Simulation summary

## molybdenum disilicide (MoSi2) [No. 139], substrate-free layer, 1.81 nm thick, parallel to the (110) plane, at 300 K, for charge transport in the [1-10] direction in a slab of 8 atomic planes
PBEsol on rescaled r2SCAN geometries results
remark: not checked against measurements
ballistic conductance per unit width G/W: 7.65 G₀/nm
ballistic conductance per unit cross-sectional area: 0.328 ×10¹⁵ S/m²
conductance per unit cross section relative to bulk in the ballistic limit: 2.70
(σ/τ)/(σ/τ)_bulk at equal constant τ: 1.62

## CoSi2 [Fm-3m], free-standing 0.31 nm thick (111) film, 3 atomic layers, both faces Si-terminated and cut 0.77 Å above the next Co layer, 300 K, current along [10-1]
PBEsol on rescaled r2SCAN geometries results
remark: not checked against measurements
ballistic Landauer conductance per unit width at μ − E_F = -0.2 eV: 4.94 G₀/nm
ballistic Landauer conductance per unit width at μ − E_F = -0.1 eV: 4.64 G₀/nm
ballistic Landauer conductance per unit width at μ − E_F = +0.1 eV: 4.08 G₀/nm
ballistic Landauer conductance per unit width at μ − E_F = +0.2 eV: 3.86 G₀/nm

## molybdenum phosphide (MoP) [No. 187], substrate-free layer, 1.11 nm thick, parallel to the (0001) plane, conduction along [1-100] at 300 K, ordered array of 5.5 oxygen adatoms per nm² on the upper face of 7 atomic layers ending in molybdenum on both sides
PBEsol + non-self-consistent spin-orbit coupling on rescaled r2SCAN geometries results
remark: not checked against measurements
ballistic Landauer conductance per unit width at μ − E_F = -0.2 eV: 9.99 G₀/nm
ballistic Landauer conductance per unit width at μ − E_F = -0.1 eV: 9.54 G₀/nm
ballistic Landauer conductance per unit width at μ − E_F = +0.1 eV: 7.01 G₀/nm
ballistic Landauer conductance per unit width at μ − E_F = +0.2 eV: 6.82 G₀/nm

## platinum (Pt) [No. 225], substrate-free layer, 4.98 nm thick, parallel to the (111) plane, at 300 K, for charge transport in the [10-1] direction in a slab of 22 atomic planes
PBEsol + non-self-consistent spin-orbit coupling results
remark: not checked against measurements
ballistic conductance per unit width G/W: 100 G₀/nm
ballistic conductance per unit cross-sectional area: 1.56 ×10¹⁵ S/m²
conductance per unit cross section relative to bulk in the ballistic limit: 0.887
(σ/τ)/(σ/τ)_bulk at equal constant τ: 0.758

## molybdenum (Mo) [No. 229], substrate-free layer, 0.67 nm thick, parallel to the (110) plane, 3-atomic-layer slab, ordered Cl adsorption on the top side at a coverage of 7.1 × 10¹⁴ atoms/cm², conduction along [001] at 300 K
RPBE on rescaled r2SCAN geometries results
remark: not checked against measurements; the adsorbed atoms are so close that they probably repel and overlap
ballistic Landauer conductance per unit width at μ − E_F = -0.2 eV: 9.75 G₀/nm
ballistic Landauer conductance per unit width at μ − E_F = -0.1 eV: 9.65 G₀/nm
ballistic Landauer conductance per unit width at μ − E_F = +0.1 eV: 8.84 G₀/nm
ballistic Landauer conductance per unit width at μ − E_F = +0.2 eV: 8.95 G₀/nm

## nickel monosilicide (NiSi) [No. 62], substrate-free layer, 1.84 nm thick, parallel to the (010) plane, 11-atomic-layer slab, ordered O adsorption on the top side at a coverage of 3.5 × 10¹⁴ atoms/cm², conduction along [001] at 300 K
r2SCAN results
remark: not checked against measurements
ballistic Landauer conductance per unit width at μ − E_F = -0.2 eV: 7.20 G₀/nm
ballistic Landauer conductance per unit width at μ − E_F = -0.1 eV: 7.97 G₀/nm
ballistic Landauer conductance per unit width at μ − E_F = +0.1 eV: 7.67 G₀/nm
ballistic Landauer conductance per unit width at μ − E_F = +0.2 eV: 7.42 G₀/nm

## scandium trialuminide (Al3Sc) [No. 221], substrate-free layer, 1.18 nm thick, parallel to the (111) plane, 5-atomic-layer slab, ordered F adsorption on the top side at a coverage of 3.5 × 10¹⁴ atoms/cm², conduction along [10-1] at 300 K
PBEsol on rescaled r2SCAN geometries results
remark: not checked against measurements
ballistic conductance per unit width G/W: 4.81 G₀/nm
ballistic conductance per unit cross-sectional area: 0.317 ×10¹⁵ S/m²
conductance per unit cross section relative to bulk in the ballistic limit: 0.550
(σ/τ)/(σ/τ)_bulk at equal constant τ: 0.228
ballistic conductance ratio G/G_clean (same crystallographic direction): 0.907

## Al [Fm-3m], free-standing 0.42 nm thick (110) film, 3 atomic layers, 300 K, current along [1-10]
PBEsol on rescaled r2SCAN geometries results
remark: not checked against measurements
ballistic Landauer conductance per unit width at μ − E_F = -0.2 eV: 8.80 G₀/nm
ballistic Landauer conductance per unit width at μ − E_F = -0.1 eV: 9.17 G₀/nm
ballistic Landauer conductance per unit width at μ − E_F = +0.1 eV: 9.60 G₀/nm
ballistic Landauer conductance per unit width at μ − E_F = +0.2 eV: 9.75 G₀/nm

## iridium (Ir) [No. 225], substrate-free layer, 1.78 nm thick, parallel to the (111) plane, 8-atomic-layer slab, ordered H adsorption on the top side at a coverage of 7.8 × 10¹⁴ atoms/cm², conduction along [1-21] at 300 K
r2SCAN results
remark: not checked against measurements
ballistic conductance per unit width G/W: 33.4 G₀/nm
ballistic conductance per unit cross-sectional area: 1.45 ×10¹⁵ S/m²
conductance per unit cross section relative to bulk in the ballistic limit: 0.732
(σ/τ)/(σ/τ)_bulk at equal constant τ: 0.577
ballistic conductance ratio G/G_clean (same crystallographic direction): 0.866

## cobalt monosilicide (CoSi) [No. 198], substrate-free layer, 1.1 nm thick, parallel to the (100) plane, slab of 20 atomic layers ending in Co/Si on each side, both truncated 0.87 Å above the next Co/Si plane, 300 K, current flow along the in-plane <100> axis of lower conductance
RPBE on rescaled r2SCAN geometries results
remark: not checked against measurements; functionals differ widely on its moments
ballistic Landauer conductance per unit width at μ − E_F = -0.2 eV: 3.84 G₀/nm
ballistic Landauer conductance per unit width at μ − E_F = -0.1 eV: 3.85 G₀/nm
ballistic Landauer conductance per unit width at μ − E_F = +0.1 eV: 4.33 G₀/nm
ballistic Landauer conductance per unit width at μ − E_F = +0.2 eV: 3.72 G₀/nm

## niobium arsenide (NbAs) [No. 109], substrate-free layer, 1.77 nm thick, parallel to the (001) plane, 12-atomic-layer asymmetric slab, ordered N adsorption on the Nb-terminated top side at 8.3 × 10¹⁴ atoms/cm², 300 K, conduction along the high-conductance in-plane <100> axis
PBEsol + non-self-consistent spin-orbit coupling on rescaled r2SCAN geometries results
remark: not checked against measurements
ballistic Landauer conductance per unit width at μ − E_F = -0.2 eV: 9.79 G₀/nm
ballistic Landauer conductance per unit width at μ − E_F = -0.1 eV: 9.31 G₀/nm
ballistic Landauer conductance per unit width at μ − E_F = +0.1 eV: 5.30 G₀/nm
ballistic Landauer conductance per unit width at μ − E_F = +0.2 eV: 4.67 G₀/nm

## ruthenium (Ru) [No. 194], substrate-free layer, 0.47 nm thick, parallel to the (10-10) plane, 4-atomic-layer slab, Ru termination on both sides, each cut 0.78 Å above the adjacent layer, 300 K, current ∥ [0001]
r2SCAN results
remark: not checked against measurements
ballistic Landauer conductance per unit width at μ − E_F = -0.2 eV: 10.7 G₀/nm
ballistic Landauer conductance per unit width at μ − E_F = -0.1 eV: 10.5 G₀/nm
ballistic Landauer conductance per unit width at μ − E_F = +0.1 eV: 12.1 G₀/nm
ballistic Landauer conductance per unit width at μ − E_F = +0.2 eV: 10.0 G₀/nm